DFT results

Measurements on ZnSe0.5Te0.5 (alloy, F-43m) find a band gap of 2.12 eV. HSE06 gives Zn2TeSe (space group R3m) a calculated band gap of 1.55 eV.
r2SCAN gives tetragonal Al2GaV (space group I4/mmm) a quadrupole coupling size (Ga) of 42.9 MHz, a highest NQR line (Ga) of 21.4 MHz, a field gradient Vzz (Al) of -0.26 ×10²¹ V/m², a field gradient's asymmetry (Al) of 0.00, a quadrupole coupling size (Al) of 0.928 MHz and a highest NQR line (Al) of 0.278 MHz.
r2SCAN gives hexagonal Fe3Nb7B8 (space group P6/mmm) a formation energy of -0.70 eV per atom.
r2SCAN+rVV10 shifted to the HSE06 gap gives triclinic C14H18N2O4S (space group P-1) a refractive index at 589 nm (at 51° from c) of 1.66, a refractive index at 589 nm (at 34° from b) of 1.76 and a refractive index at 589 nm (at 46° from c) of 1.93.
r2SCAN gives tetragonal ZnAuSc2 (space group P4/mmm) a formation energy of -0.65 eV per atom.
r2SCAN+rVV10 shifted to the HSE06 gap gives FrSrSb (space group P4/nmm) a refractive index at long wavelengths of 2.51, an electronic permittivity of 6.31, a refractive index at 589 nm of 3.30, a birefringence at long wavelengths of 0.055, a birefringence at 589 nm of 0.427 and an onset of direct absorption at 1 per μm of 2.09 eV.
r2SCAN+rVV10 gives monoclinic Pd2GeO6 (space group C2/m) an electron effective mass of 1.10 electron masses.
r2SCAN predicts that monoclinic Am2O2I (space group C2/m) has a states at Fermi level with spin-orbit coupling of 0.94 per eV per atom.
r2SCAN predicts that rhombohedral Ga6ZnAg8 (space group R-3) has a states at the Fermi level of 0.26 per eV per atom.
r2SCAN + SOC gives monoclinic SrF3 (space group P21/m) a magnetic anisotropy constant of 0.031 MJ/m³ and a magnetic anisotropy energy of 0.0054 meV per magnetic atom.
r2SCAN+U predicts that orthorhombic CrCmO3 (space group Pnma) has a calculated least direct gap of 2.87 eV and a calculated band gap with spin-orbit coupling of 2.66 eV.
r2SCAN predicts that orthorhombic RhTiGe (space group Pnma) has a nearest neighbours (Rh–Ge) of 2.44 Å and a nearest neighbours (Ti–Ge) of 2.70 Å.